Ge2STe [Cm]
functional: HSE06@PBE
calculated minimum direct energy gap: 0.763 eV

C3Si5(11-20) surface [R3m], 7.9-Å-thick slab
functional: PBE
surface energy γ: 1.39 J m-2

MoAs [P63/mmc], neutral Mo vacancy (site 1 of 2), 32-atom cell, Mo-rich
functional: LDA
remark: doubtful: it includes the strain energy of another functional's geometry
formation energy: 1.57 eV

PtPBr [P3m1]
functional: PBE+D3(BJ)
minimum optical phonon frequency ω_min at the Γ point (imaginary modes negative): 108.2 cm^-1

MoReS4 (molybdenum rhenium sulfide) [Cc]
functional: rev-vdW-DF2
E_form: -0.73 eV per atom

Zr2CN [P4/mmm], S substituting for N, 1 in 8
functional: r²SCAN+SOC
electronic density of states near the Fermi level (within about 0.4 eV): 0.241 states/eV per atom

2H-WTe2 [P63/mmc], sheet, 3 layers
functional: LDA
ionization energy: 4.84 eV

InGa3Se3S [P3m1], point defect Pb_{In}, (0001) biaxial strain ε∥ = +2% (ordered-cell indexing), 1 of 4 sublattice sites
functional: revPBE+D3(BJ)
remark: doubtful: it includes the strain energy of another functional's geometry
substitution energy E_sub: 1.39 eV

Mo-Pt-Au compound Mo2Pt3Au3 [P4mm]
functional: PET-MAD-S 1.6 (machine-learned potential)
single-crystal elastic constant C44: 16.15 GPa

WPI [P63mc], 2D sheet, 3-layer stack
functional: r²SCAN+rVV10
cleaving energy: 1.07 J m-2

Co-Ag compound Co3Ag [Pm-3m]
functional: r2SCAN
net magnetic moment μ: 1.46 μB/atom

PtNiSi (platinum nickel silicide) [F-43m], (110) slab, 3.9-Å-thick slab
functional: PBE
work function: 5.12 eV

TlSbPBr(11-20) surface [R3m], 7.9-Å-thick slab
functional: PBE
electron affinity: 3.12 eV

grattarolaite (Fe3PO7) [R3m], neutral O vacancy (3-fold site), 33-atom cell
functional: PBE
remark: not the ground state
total spin moment ms of the cell: 43 μB
maximum local spin moment: 4.006 μB

In2Ga4PSb4As [Pm]
functional: LDA
excess enthalpy over a mechanical mixture of Pm In2Ga4PAs5 and Pm In2Ga4PSb5: 12.68 meV/atom

HfZrSi2O8 [I-4m2], neutral Si vacancy (site 1 of 2), 36-atom cell, from the pure elements
functional: PBEsol
formation energy: 15.31 eV

CoNi3Si4 (cobalt nickel silicide), slab cut parallel to the (100) plane, thickness: approx. 8 Å, indexing: ordered cell
functional: MS2
electronic density of states near the Fermi level (within about 0.2 eV): 0.430 states/eV per atom

HfTaNbC3 (hafnium tantalum niobium carbide) [Imm2]
functional: r2SCAN
electronic density of states near the Fermi level (within about 0.4 eV): 0.275 states/eV per atom

Li2TaNbO6 (lithium tantalum niobium oxide) [R3]
functional: PBE
Hill shear modulus: 67.49 GPa
Young's modulus (Voigt–Reuss–Hill average): 168.4 GPa
excess enthalpy over a mechanical mixture of R3c LiTaO3 and R3c LiNbO3: 2.107 meV/atom
Poisson's ratio (Hill): 0.248
longitudinal sound speed in the polycrystalline material: 5.856 km s⁻¹
transverse sound velocity vt of the polycrystalline aggregate: 3.391 km s⁻¹

Heusler MnNi2Sb [Fm-3m], (110) surface, 6.2 Å film
functional: LDA
mean NN distance: 2.489 angstrom
height difference between the highest and lowest nuclei in the film: 4.599 angstrom
shortest interatomic distance: 2.444 angstrom

Co-Pt-Ni compound CoPt2Ni [Pmmm], (110) slab, 8.7-Å-thick slab
functional: r2SCAN
remark: doubtful: it includes the strain energy of another functional's geometry
surface energy γ: 1.76 J m-2

WMoTe4 [Pmn21], sheet, 3 layers
functional: PBE+D3(BJ)
cleaving energy: 0.60 J m-2

half-Heusler NiMnSb [F-43m], point defect Mn_{Ni}^{0}, 24 atoms/cell
functional: r2SCAN
electronic density of states near the Fermi level (within about 0.4 eV): 0.396 states/eV per atom
spin polarization near the Fermi level: 22.87 %
total spin moment ms of the cell: 33.15 μB
maximum local spin moment: 3.893 μB

yttrium oxyiodide, point defect F_{O} in a sheet, site fraction 1/8
functional: PBEsol
total spin moment ms of the cell: 1 μB
maximum local spin moment: 0.076 μB